- VCa2O4 in Pbam, no. 55, spins antiparallel between neighbouring (010) planes: r2SCAN+rVV10 magnetic moment 0.00 μ_B/atom